Computed values

Si dangling bond with two Si and one O back bonds near the Si(001)/HfO2 interface, 0.6 Å into the Si from interface 2, the lower (001) face of Si against HfO2, total charge 0, reaction: Si• + HF → Si-F + H / HSE06 (remark: one path at one site in one model; not checked against measurements) / reaction energy for infinitely separated reactants and products: -0.21 eV
threefold-coordinated Si atom with one dangling bond and three C neighbours, near the interface between SiO2 and the polar (0001) and (000-1) faces of 4H-SiC (model no. 3), 0.6 Å into the 4H-SiC from interface 1, the Si face, (0001), of 4H-SiC against SiO2, total charge 0, reaction: Si• + H2 → Si-H + H / r2SCAN (remark: one path at one site in one model; the same calculation in HSE06 missed its lab check) / reaction energy for infinitely separated reactants and products: 0.77 eV
near-interface Ga dangling bond backed by three As, HfO2 on GaAs(110), 1.0 Å into the GaAs from interface 1, the upper (110) face of GaAs against HfO2, total charge 0, reaction: Ga• + H2 → Ga-H + H / LC-ωPBE (remark: one path at one site in one model; an end point may not be fully relaxed; not checked against measurements) / reaction energy for infinitely separated reactants and products: 1.18 eV
a Ge dangling bond (backed by three Si) near the interface of SiO2 on relaxed Si0.75Ge0.25(001), 0.5 Å into the Si0.75Ge0.25 from interface 2, total charge 0, reaction: Ge• + HF → Ge-F + H / HISS (remark: one path at one site in one model; not checked against measurements) / reaction energy for infinitely separated reactants and products: 1.11 eV
near-interface Ge dangling-bond defect (three Ge–Ge back bonds) in the nitrided GeO2/Ge(001) stack, 0.9 Å into the Ge from interface 2, total charge 0, reaction: Ge• + H2 → Ge-H + H / RPBE (remark: one path at one site in one model; not checked against measurements) / reaction energy for infinitely separated reactants and products: 1.99 eV
SiO2 on Si0.5Ge0.5(001) strained to Si, Si dangling bond (backed by two Si and one Ge, a centre of the Pb family) near the interface, 0.9 Å into the Si0.5Ge0.5 from interface 1, total charge 0, reaction: Si• + HF → Si-F + H / LC-ωPBE (remark: one path at one site in one model; an end point may not be fully relaxed; not checked against measurements) / reaction energy for infinitely separated reactants and products: 0.15 eV
As• site back-bonded to two Ga and one As, near the interface of Al2O3 grown on As-terminated GaAs(001), 1.6 Å into the GaAs from interface 2, the lower As-terminated (001) face of GaAs against Al2O3, total charge 0, reaction: As-H + HF → As-F + H2 / HISS (remark: one path at one site in one model; an end point may not be fully relaxed; not checked against measurements) / reaction energy for infinitely separated reactants and products: -0.04 eV
threefold-coordinated Si with back bonds to one Ge, one O and one Si near the interface of HfO2/SiO2 on Si-strained Si0.75Ge0.25(001), 0.6 Å into the Si0.75Ge0.25 from interface 1, the upper (001) face of Si0.75Ge0.25 against SiO2, total charge 0, reaction: Si• + H2 → Si-H + H / LC-ωPBE (remark: one path at one site in one model; the same calculation in HSE06 missed its lab check) / reaction energy for infinitely separated reactants and products: 0.88 eV
Ge dangling bond with two Ge and one O back bonds near the Ge(001)/SiO2 interface, 0.6 Å into the Ge from interface 1, total charge 0, reaction: Ge• + HCl → Ge-Cl + H / HSE06 (remark: one path at one site in one model; an end point may not be fully relaxed; may include a change elsewhere in the stack; not checked against measurements) / reaction energy for infinitely separated reactants and products: 1.85 eV
near-interfacial Si DB (back bonds to two Si and one O) in the HfO2/SiO2/Si(001) structure with a nitrided SiO2 layer, 0.4 Å into the Si from interface 4, the lower (001) face of Si against SiO2, total charge 0, reaction: Si• + H2 → Si-H + H / r2SCAN+rVV10 (remark: one path at one site in one model; the same calculation in HSE06 missed its lab check) / reaction energy for infinitely separated reactants and products: 0.99 eV
interface model 2 of SiO2 on Si(001), Si dangling bond (backed by three Si, a model of the Pb1 centre) near the interface, 1.1 Å into the Si from interface 2, total charge 0, reaction: Si• + HF → Si-F + H / r2SCAN (remark: one path at one site in one model; an end point may not be fully relaxed; not checked against measurements) / reaction energy for infinitely separated reactants and products: 0.44 eV
Si•(Si₂Ge) dangling bond near the HfO2/SiO2/Si0.5Ge0.5(001) interface with the Si0.5Ge0.5 held to the Si in-plane lattice, 0.6 Å into the Si0.5Ge0.5 from interface 4, the lower (001) face of Si0.5Ge0.5 against SiO2, total charge 0, reaction: Si• + H2 → Si-H + H / r2SCAN (remark: one path at one site in one model; the same calculation in HSE06 missed its lab check) / reaction energy for infinitely separated reactants and products: 1.35 eV
germanium dangling bond with two Si back-bonds and one Ge back-bond near the SiO2/Si0.25Ge0.75(001) interface, Si0.25Ge0.75 relaxed, 0.9 Å into the Si0.25Ge0.75 from interface 1, total charge 0, reaction: Ge• + HCl → Ge-Cl + H / HISS (remark: one path at one site in one model; not checked against measurements) / reaction energy for infinitely separated reactants and products: 1.02 eV